rev-vdW-DF2//r²SCAN+rVV10 gives the reaction O-H* + ZrCp(NMe2)3 → O-Zr(C5H5)(NMe2)2* + HNMe2 (first ligand exchange) on wurtzite-phase ZnO(0001) ALD starting surface with 5.6 bridging hydroxyls (OH) per nm² (lateral cell area of 1.08 nm²) (remark: r2SCAN+rVV10 missed its lab check on barriers; other bonds change too; the path ends above the lowest product, and the step's own rise may be far lower; the polar slab has an unscreened field) an energetic span of the reaction path, desorption included (largest rise from any state to a later one) of 0.32 eV.
HSE06-D3(BJ)//r²SCAN+rVV10 gives the reaction N-SiH2(NHtBu)* + H → N-SiH2* + tBuNH2 (ligand's removal by a hydrogen atom; following N-H* + SiH2(NHtBu)2 → N-SiH2(NHtBu)* + tBuNH2; the grafted Si is bonded to one NH of the surface) on NH₂/NH-terminated β-Si₃N₄(0001) (6.0 and 6.0 nm⁻², respectively) (lateral cell size 1.50 nm²) (remark: not checked against measurements; includes a rearrangement after desorption; the saddle covers only part of the step) an overall barrier for reaction and desorption, taken as the largest uphill energy difference from any earlier to any later state of 0.46 eV.